First-principles data

Compound	Space group	System	Theory	Remark	Result
monoclinic Y$_{4}$N$_{2}$Br$_{3}$Cl$_{3}$	Cm	-	r2SCAN	-	cell volume per atom 25.0 Å³/atom
anti-CdI2-type Ta$_{2}$C	-	Co replacing Ta (Co$_{Ta}$), 1 out of 18	PBEsol	-	electronic DOS in a window of about ±0.4 eV centered on the Fermi energy 0.370 states/eV per atom
SrIr2Si2	I4/mmm	neutral N interstitial, 25-atom cell	r²SCAN+SOC	-	electronic DOS in a window of about ±0.4 eV centered on the Fermi energy 0.291 states/eV per atom
monoclinic Ti$_{2}$TeSe$_{6}$	C2/m	two-dimensional crystal, 1-layer-thick film	rVV10	doubtful: the gap is so narrow that the bands may be inverted	electron effective mass 0.65 m0
tetragonal Ti$_{2}$WNi	P4/mmm	(110)-oriented surface, 10.9 Å thick film	HSE06	-	electronic DOS in a window of about ±0.2 eV centered on the Fermi energy 0.714 states/eV per atom
orthorhombic NbMoPd$_{4}$	Pmmm	(110)-oriented surface, 9.0 Å thick film	r2SCAN	-	average nearest-neighbor distance 2.652 Å; vertical distance between the film's topmost and bottommost nuclei 6.922 Å; minimum distance between any two atoms 2.347 Å
orthorhombic Pt$_{4}$NiCu$_{11}$	Fmmm	neutral Cu vacancy (V$_{Cu}$) (site 4 of 5), 32-atom simulation cell	PBEsol	-	electronic DOS in a window of about ±0.4 eV centered on the Fermi energy 0.716 states/eV per atom
orthorhombic WMo$_{3}$S$_{4}$Se$_{4}$	Pmm2	-	r²SCAN+rVV10	-	calculated widest gap in the density of states around E$_{F}$ 0.913 eV; calculated energy separation between the highest filled and lowest empty states 0.913 eV
monoclinic NbW$_{3}$S$_{7}$Se	Cm	neutral S vacancy (V$_{S}$) (site 6 of 7), supercell size: 24 atoms, reference: pure elements	PET-OMat-S (machine-learned potential)	doubtful: it includes the strain energy of another functional's geometry	ΔE$_{f}$ 2.91 eV
wurtzite ZnTe	P63mc	P substituting for Te, 1 in 18	PET-OMAD-S+D3(BJ) (machine-learned potential)	-	ΔE$_{sub}$ 0.68 eV
trigonal Ir-Co-Cu-Al compound IrCoCu2Al6	#156	-	HSE06	-	formation enthalpy -0.50 eV/atom
trigonal HfOsAs	P31m	neutral Os vacancy (V$_{Os}$), 27-atom simulation cell	r2SCAN	-	electronic DOS in a window of about ±0.4 eV centered on the Fermi energy 0.380 states/eV per atom